Simulation summary

With DFT (PBEsol), we obtain for MgZn3Se2Te2 (space group #65) (on the lattice of MgCd3Se2Te2) a power reflection coefficient at 589 nm of 43.13 %, a 589 nm refractive index of 4.375, an extinction coefficient k at 589 nm of 1.371, a 193 nm refractive index of 1.466 and an extinction coefficient k at 193 nm of 2.021.
Calculations on GaBP2 (space group #115) with DFT (PBEsol) yield a stiffness matrix element C33 of 228.6 GPa, a stiffness matrix element C44 of 100.3 GPa, a ν_H of 0.213, an estimated Vickers hardness (empirical correlation) of 12.64 GPa, an aggregate compressional wave velocity V_P of 7.745 km/s and an aggregate shear-wave velocity V_S of 4.676 km/s.
Calculations on SiGe4 (space group R-3m) (at 1.5 GPa) with Tersoff (force field) yield a volume per atom of 21.7 Å^3/atom.
Calculations on SC16 GaAs (space group #205) (+2% uniaxial strain along [110]) with DFT (PBEsol) yield an E_strain of 2.730 meV per atom and a σ_uniaxial (tensile > 0) of 2.111 GPa.
With GW (G₀W₀@r2SCAN), we obtain for AuInSnTe4 (space group #82) a computed E_g (direct) of 0.913 eV.
With HSE06 hybrid DFT, we obtain for InPSTe2 (space group #44) (at 0.5 GPa) (remark: doubtful) a density of electronic states g(E) within roughly 0.2 eV on either side of the Fermi level of 0.222 states/eV per atom.
With MACE-MPA-0 (machine-learned potential), we obtain for Y6Ga2N (space group #225) an incompressibility of 66 GPa.
Calculations on Sc6S (space group #162) with MACE-MPA-0 (machine-learned potential) yield a volume per atom of 23.8 Å^3/atom.
With PET-OMAD-S (machine-learned potential), we obtain for SrN6 (space group #11) (+1.5% uniaxial strain along [100], other dimensions held) an E_strain of 0.795 meV per atom and a σ_uniaxial (tensile > 0) of 1.167 GPa.
Calculations on Mn4Co8ZnIn3 (space group #221) (-1% biaxial strain in the (110) plane) with PET-OMat-S (machine-learned potential) yield a volume per atom of 12.6 Å^3/atom.
With r2SCAN meta-GGA, we obtain for BaBi2Ga2O7 (space group #155) (on the lattice of BaBi2Al2O7) an electron band mass of 0.85 m_e.
With HSE06 hybrid DFT, we obtain for TaTiSi (space group #129) (on the lattice of ZrTiSi) a computed VBM–CBM gap of 0.00 eV.
With PBE0+SOC, we obtain for BaPdS3 (space group #194) a computed VBM–CBM gap of 1.49 eV.
With SevenNet-0 (machine-learned potential), we obtain for BaNa4Y4 (space group I4/mmm) a stiffness matrix element C11 of 29.80 GPa, a stiffness matrix element C12 of 7.82 GPa, a stiffness matrix element C13 of 14.86 GPa, a stiffness matrix element C33 of 25.61 GPa and a stiffness matrix element C44 of 4.49 GPa.
With HSE06 hybrid DFT, we obtain for Cd5Zn2Se7 (space group #160) (remark: doubtful: it includes the strain energy of another functional's geometry) an E_f of -0.77 eV atom⁻¹.
With rMS-RPBEl, we obtain for VCoGe (space group #186) a density of electronic states g(E) within roughly 0.2 eV on either side of the Fermi level of 0.359 states/eV per atom and an energy per atom referenced to the P4/nmm structure of -273.6 meV per atom.
With PET-MAD-S 1.6 (machine-learned potential), we obtain for Ag8In3Sn (space group #160) (remark: without LO-TO splitting) a highest phonon wavenumber at q = 0 (without LO–TO splitting) of 230 cm-1.
With MACE-MPA-0 (machine-learned potential), we obtain for Sc3HfCo4 (space group #47) (+0.75% biaxial strain in the (001) plane) an E_strain of 1.155 meV per atom and an average in-plane stress (tensile positive) of 1.590 GPa.
With BEEF-vdW, we obtain for CH5NO2 (space group #7) (at 4 GPa) a volume per atom of 7.9 Å^3/atom.
Calculations on Ge3Si4C3 (space group #8) (+0.5% biaxial strain in the (100) plane) with r2SCAN-L yield a computed VBM–CBM gap of 0.00 eV.
With TASK, we obtain for BaPtP6 (space group #12) a computed VBM–CBM gap of 0.61 eV.
Experimentally, BaSi2 (orthorhombic, BaSi2 type, Pnma) has a band gap of 1.3 eV (300 K, indirect; one of two listed values). Calculations on SrSi2-type BaSi2 with r2SCAN meta-GGA yield a computed VBM–CBM gap of 0.18 eV.
With GW (G₀W₀@r2SCAN), we obtain for CdIn2SiO6 (space group #146) (+1.5% uniaxial strain along [0001]) a computed VBM–CBM gap of 2.77 eV.
With DFT (PBEsol), we obtain for SrIn (space group #166) (started as CuPt type) a stiffness matrix element C13 of 19.26 GPa, a stiffness matrix element C33 of 63.77 GPa, a stiffness matrix element C44 of 22.54 GPa, an energy per atom referenced to the R-3m structure of 118.7 meV per atom, a ν_H of 0.337 and an aggregate compressional wave velocity V_P of 2.789 km/s.